First-principles data

crystal, system, functional, remark, ΔE vs. polar Pca21 film [meV per formula unit]
"HfO₂, polar orthorhombic phase (Pca21)", "clamped to the polar phase's (011) plane at 0% biaxial strain, in its own lowest orientation", DFT-LDA, not checked against measurements, 0.0
P21/c Hf₀.₅Zr₀.₅O₂ with 6.25% of the cations replaced by Ti, "clamped to the polar phase's (111) plane at 0% biaxial strain, in its own lowest orientation, one quasi-random Hf15Zr15Ti2O64 cell", HSE06 on r2SCAN+rVV10 geometries, not checked against measurements; the monoclinic phase is strongly distorted, -5.9
polar orthorhombic (Pca21) Hf0.5Zr0.5O2 with Sc on 6.25% of the cation sites and compensating vacancies on 1.56% of the O sites, "clamped to the polar phase's (111) plane at +1% biaxial strain, in its own lowest orientation, one quasi-random Hf15Zr15Sc2O63 cell", DFT-LDA, not checked against measurements, 0.0
tetragonal polymorph of Hf₀.₅Zr₀.₅O₂ (P42/nmc), "clamped to the polar phase's (001) plane at -1% biaxial strain, in its own lowest orientation, one quasi-random Hf16Zr16O64 cell", r2SCAN+rVV10, this method missed its lab check, 54.1
"Hf₀.₅Zr₀.₅O₂ with the monoclinic P21/c structure, Y acceptors on 6.25% of the cation sublattice, O-site vacancies (1.56%) providing charge compensation", "clamped to the polar phase's (111) plane at +3% biaxial strain, in its own lowest orientation, one quasi-random Hf15Zr15Y2O63 cell", DFT-LDA, not checked against measurements, -38.1
tetragonal polymorph of ZrO₂ (P42/nmc), "clamped to the polar phase's (001) plane at -3% biaxial strain, in its own lowest orientation", DFT-LDA, the same calculation in r2SCAN+rVV10 missed its lab check, -30.6
"Hf₀.₅Zr₀.₅O₂ with the monoclinic P21/c structure, Mg acceptors on 3.12% of the cation sublattice, O-site vacancies (1.56%) providing charge compensation", "clamped to the polar phase's (001) plane at 0% biaxial strain, in its own lowest orientation, one quasi-random Zr16Hf15MgO63 cell", r2SCAN meta-GGA, not checked against measurements, -45.9
tetragonal (P42/nmc) ZrO2 with Sc on 6.25% of the cation sites and compensating vacancies on 1.56% of the O sites, "clamped to the polar phase's (001) plane at -3% biaxial strain, in its own lowest orientation, one quasi-random Zr30Sc2O63 cell", r2SCAN+rVV10, this method missed its lab check, -27.4
"Ti:ZrO₂ in the antipolar Pbca phase, 6.25 cation% Ti", "clamped to the polar phase's (001) plane at -3% biaxial strain, in its own lowest orientation, one quasi-random Zr30Ti2O64 cell", DFT-LDA, not checked against measurements, -85.0
"Hf₀.₅Zr₀.₅O₂ with the monoclinic P21/c structure, La acceptors on 6.25% of the cation sublattice, O-site vacancies (1.56%) providing charge compensation", "clamped to the polar phase's (001) plane at -1% biaxial strain, in its own lowest orientation, one quasi-random Hf15Zr15La2O63 cell", r2SCAN+rVV10, not checked against measurements, -5.2
"Sr:ZrO₂ in the antipolar Pbca phase, 3.12 cation% Sr, with compensating V_O on 1.56% of O sites", "clamped to the polar phase's (111) plane at 0% biaxial strain, in its own lowest orientation, one quasi-random Zr31SrO63 cell", r2SCAN meta-GGA, not checked against measurements, -9.2